DFT results

- ZnCN2 (space group R-3m): r²SCAN+rVV10 (remark: doubtful: it includes the strain energy of another functional's geometry) heat of formation -0.18 eV atom⁻¹
- Al3Co2Mo (space group P4/mmm): SevenNet-0 (machine-learned potential) (remark: doubtful: it relaxed to a cell whose proportions differ from the given one's by over 8%) heat of formation -0.52 eV atom⁻¹
- Ag2LiSbSe4 (space group I-4): DFT-r2SCAN heat of formation -0.41 eV atom⁻¹
- Zn2Hg2MgTe5 (space group R3m), ordering with R3m symmetry, 29% of pairs unlike: DFT-PBEsol heat of formation -0.35 eV atom⁻¹
- CuCo2Hf2 (space group P4/mbm): DFT-r2SCAN heat of formation -0.14 eV atom⁻¹
- BiCdAu6 (space group Pmm2): PET-OMat-S (machine-learned potential) heat of formation -0.05 eV atom⁻¹
- Mo3Ta2C2N3 (space group P3m1): MACE-MPA-0 (machine-learned potential) heat of formation -0.42 eV atom⁻¹
- CdPb3Se2Te2 (space group R-3m): DFT-PBEsol heat of formation -0.41 eV atom⁻¹
- Co3AgCu4 (space group Cm): DFT-PBEsol heat of formation 0.23 eV atom⁻¹
- Sn2AuCo9 (space group P-3m1): DFT (LDA) (remark: doubtful: it includes the strain energy of another functional's geometry) heat of formation 0.16 eV atom⁻¹
- V2Ba3O7 (space group I4/mmm), FM: SCAN+rVV10 (remark: doubtful: it includes the strain energy of another functional's geometry) heat of formation -3.09 eV atom⁻¹
- HI (space group Pnma): RPA@r²SCAN heat of formation -0.12 eV atom⁻¹
- HfS2I2 (space group P-1): rev-vdW-DF2 heat of formation -1.18 eV atom⁻¹
- Zn3Pb2Mg2S7 (space group Cm): DFT-PBEsol heat of formation -0.80 eV atom⁻¹
- CdBa2Br6 (space group P-31m): r²SCAN+rVV10 heat of formation -2.11 eV atom⁻¹
- Sn3C2Si3 (space group P3m1): mBEEF (remark: doubtful: it includes the strain energy of another functional's geometry) heat of formation 0.27 eV atom⁻¹
- GaNi4La2Si3 (space group P-4m2): DFT-HSE06 (remark: doubtful: it includes the strain energy of another functional's geometry) heat of formation -0.76 eV atom⁻¹
- CN2OSe2 (space group P2_12_12_1): MS1 (remark: doubtful: it includes the strain energy of another functional's geometry) heat of formation 0.46 eV atom⁻¹
- Y2Sr2O4IBr (space group P4mm): SevenNet-0 (machine-learned potential) heat of formation -2.86 eV atom⁻¹
- Sn3Ag2GeTe6 (space group C2/m): PET-OMAD-S (machine-learned potential) heat of formation -0.18 eV atom⁻¹
- Ag2Au2Sn (space group P3m1): PET-MAD-S 1.6 (machine-learned potential) heat of formation 0.11 eV atom⁻¹
- MoTa3C4 (space group R-3m): DFT-PBEsol heat of formation -0.49 eV atom⁻¹
- Hf4ZrN4 (space group I4/m): DFT-PBEsol heat of formation -1.73 eV atom⁻¹
- Ni2TiSi3 (space group I4/mmm): DFT-PBEsol heat of formation -0.61 eV atom⁻¹